DFT results

G0W0 from HSE06, with spin-orbit coupling where it matters, averaged at 300 K, over all directions gives stannite Ag₂CdGeSe₄ (start: HSE06, carriers: electrons) an average electron effective mass (G0W0) of 0.12 m_0.

a hydrogen-like model (on r²SCAN's band mass) gives the point defect Liᵢ in ordered AgGaSe₁.₅S₀.₅ (C2, #5) (remark: a hydrogen-like estimate) a donor ionization energy ΔED from the conduction band edge of 0.02 eV and an ionization energy of the deepest defect level, measured from the nearer band edge of 0.02 eV.

DFT-r2SCAN gives Ta₂WGa₂ (P4/mbm, #127) a formation energy of -0.2 eV/atom.

DFT-r2SCAN gives the point defect Beᵢ in V₅C₂ (C2/c, #15) a net spin moment change of the simulation cell after inserting one beryllium atom of 0.00 μ_B.

DFT-r2SCAN predicts that Cd2Nb2O7 (Fd-3m) has a D_calc of 6.19 g/cc, a ΔE vs. competing phases of 12 meV/atom and an energy of cohesion of 5.50 eV/atom. In experiments on it, the density is 6.28 g/cm³ (cubic, 298 K).

r²SCANh gives Be8Sn7GeAs16 (I-4) a D_calc of 5.18 g/cc and a ΔE vs. competing phases of 5 meV/atom.

DFT-r2SCAN gives the (100) surface of Zr4Pt2C (Fd-3m) a surface energy of 2.2 J/m².

DFT-r2SCAN predicts that Nd₁₁Ir₄In₉ (Cmmm, #65) has a D_calc of 8.87 g/cc, a ΔE vs. competing phases of -37 meV/atom and a density of states at the Fermi level of 0.53 per eV per atom.

DFT-r2SCAN predicts that Zr₆FeAl₂ (P6̄2m, #189) has a ΔE for the lowest-energy site swap of two unlike atoms of 0.79 eV.

r²SCAN+rVV10 gives La₄Ir₂Br (R3̄m, #166) an interlayer slip barrier per unit area of 6.09 meV/Å² and an energy barrier for interlayer sliding at the more resistant gap if two exist of 6.09 meV/Å².

DFT-r2SCAN predicts that NiAs-type PdSb(112̄0) has a surface energy of 0.8 J/m².

the study of a defect (r²SCAN, against HSE06's band edges) predicts that Cd on Ga's site in GaAlSb2 (R3m) has an E_f(defect) at EF = (EV + EC)/2 for the most favorable chemical potentials of 0.24 eV and an E_form (lowest-energy defect site, midgap EF, growth conditions favouring the defect) of 0.24 eV.

DFT-r2SCAN predicts that β1-PdZn(101) (remark: on (101), S next to Zn, H to Pd) has a r2SCAN energy of H₂S fragments coadsorbed on neighboring sites of -0.65 eV.

DFT-r2SCAN gives V₈CN₈ (P6̄m2, #187) (non-spin-polarized) a formation energy of -0.8 eV/atom.

DFT-r2SCAN gives Ho₂Ir₃Ga₉(100) (Cmcm, #63) a surface energy of 1.4 J/m².

RPBE predicts that Ho₅ZnIn₄(110) (P4/mmm, #123) has a N adsorption energy (RPBE) of -1.18 eV.

r²SCAN+U gives Cu₃VO₆ (Cmc2₁, #36) a K0 of 60 GPa.

DFT-r2SCAN gives BaRh₃Pb₂ (P6/mmm, #191) an average volume per atom of 22 Å^3/atom.

DFT-r2SCAN predicts that Mn₅Ga₃ (Cmmm, #65) has a D_calc of 7.07 g/cc, a ΔE vs. competing phases of 20 meV/atom, an energy of cohesion of 3.26 eV/atom and a density of states at the Fermi level of 0.59 per eV per atom.

DFT-r2SCAN gives PtBi₂ (Pbca, #61) a K0 of 90 GPa.

DFT-r2SCAN gives AgIn (Pnma, #62) a D_calc of 8.88 g/cc, a ΔE vs. competing phases of 33 meV/atom, an energy of cohesion of 2.66 eV/atom and a density of states at the Fermi level of 0.31 per eV per atom.

RPBE predicts that TiNb₄Mo₃(110) (Im3̄m, #229) (slab: large) has a F adsorption energy (RPBE) of -1.91 eV.

r²SCAN+rVV10 gives Zn(C₂H₇ON₄)(PO₄) (P2₁/c, #14) an average volume per atom of 9 Å^3/atom.

DFT-HSE06 predicts that Sn6SiO8 (P21) has a calculated smallest direct gap of 2.71 eV and a calculated electronic band gap Eg with SOC included of 2.62 eV.